First-principles data

According to r²SCAN, Na2MoOF5 (space group I4mm) has a magnetic moment of 0.1 μB/atom.